r2SCAN+rVV10 run on Sr2Se3 (space group C2/c) finished: selenium 4p occupation number per atom = 5.0, occupied Se 4p band centre relative to the VBM = -1.81 eV
r²SCAN run on Na2PdO3 (space group C2/m) finished: palladium 4d occupation number per atom = 7.9, occupied Pd 4d band centre relative to the VBM = -3.66 eV, oxygen 2p occupation number per atom = 5.0, occupied O 2p band centre relative to the VBM = -2.62 eV